## indium zinc oxide (amorphous, 1 In per 2 Zn), In atom (bonded to 5 O; to 6 O without the defect; 2.32 Å from the defect) at an O vacancy holding one H (charge +1; as H on metal; the missing O was bonded to 1 In and 3 Zn; nearest metals Zn at 1.9 Å, Zn at 2.0 Å, In at 2.3 Å, Zn at 2.6 Å and Zn at 3.4 Å)
HSE06 on r2SCAN geometries results
remark: such values missed their lab check, which had only other elements; a learned potential made the glass
¹¹⁵In nuclear quadrupole coupling constant (C_Q): 313 MHz

## indium gallium oxide (amorphous, 2 In per 1 Ga), In atom (bonded to 5 O and 1 H; to 5 O without the defect; 1.80 Å from the defect) at interstitial H (charge -1; as H on metal; nearest metals In at 1.8 Å, In at 1.8 Å, Ga at 3.0 Å, Ga at 3.1 Å and In at 3.3 Å)
HSE06 on r2SCAN geometries results
remark: such values missed their lab check, which had only other elements; a learned potential made the glass; usually not the lowest form at this charge
¹¹⁵In nuclear quadrupole coupling constant (C_Q): 229 MHz

## indium gallium oxide (amorphous, 1 In per 2 Ga), In atom (bonded to 6 O; 2.61 Å from the defect) at interstitial H (charge +1; as a hydroxyl; nearest metals Ga at 2.3 Å, In at 2.6 Å, In at 2.6 Å, Ga at 2.7 Å and Ga at 2.7 Å)
r2SCAN meta-GGA results
remark: such values missed their lab check, which had only other elements; a learned potential made the glass; the sign means little, as η is near 1
¹¹⁵In nuclear quadrupole coupling constant (C_Q): 207 MHz
electric field gradient asymmetry parameter: 1

## indium zinc oxide (amorphous, 2 In per 1 Zn), In atom (bonded to 6 O; 2.85 Å from the defect) at interstitial H (charge +1; as a hydroxyl; nearest metals Zn at 2.4 Å, In at 2.6 Å, Zn at 2.8 Å, In at 2.9 Å and In at 2.9 Å)
LAK on r2SCAN geometries results
remark: such values missed their lab check, which had only other elements; a learned potential made the glass
¹¹⁵In nuclear quadrupole coupling constant (C_Q): -276 MHz

## a-In–Ga–Zn–O with cation ratio In:Ga:Zn = 2:3:1, In atom (bonded to 6 O; 3.52 Å from the defect) at an O vacancy (charge +2; the missing O was bonded to 1 In and 2 Ga; nearest metals Ga at 2.3 Å, Ga at 2.4 Å, In at 2.6 Å, Zn at 2.8 Å and Ga at 3.1 Å)
HSE06 on r2SCAN geometries results
remark: such values missed their lab check, which had only other elements; a learned potential made the glass; includes a lasting rearrangement of the glass
¹¹⁵In nuclear quadrupole coupling constant (C_Q): 145 MHz

## a-InGaZnO<sub>4</sub> (cooling rate 3 K/ps), In atom (bonded to 5 O; 3.64 Å from the defect) at interstitial H (charge +1; as a hydroxyl; nearest metals Zn at 2.3 Å, Zn at 2.4 Å, Zn at 2.5 Å, Ga at 2.6 Å and In at 2.9 Å)
HSE06 on r2SCAN geometries results
remark: such values missed their lab check, which had only other elements; a learned potential made the glass; includes a lasting rearrangement of the glass
¹¹⁵In nuclear quadrupole coupling constant (C_Q): -268 MHz

## amorphous In-Ga-Zn oxide (In:Ga:Zn = 3:2:1), In atom (bonded to 6 O at 2.15 to 2.37 Å), defect-free, quenched sample 7
r2SCAN with semicore states results
remark: such values missed their lab check, which had only other elements; a learned potential made the glass
¹¹⁵In nuclear quadrupole coupling constant (C_Q): -79 MHz

## amorphous-phase In<sub>2</sub>O<sub>3</sub>, In atom (bonded to 6 O; 3.96 Å from the defect) at interstitial H (charge +1; as a hydroxyl; nearest metals In at 2.6 Å, In at 2.7 Å, In at 2.8 Å, In at 2.9 Å and In at 2.9 Å)
LAK on r2SCAN geometries results
remark: such values missed their lab check, which had only other elements; a learned potential made the glass
¹¹⁵In nuclear quadrupole coupling constant (C_Q): 212 MHz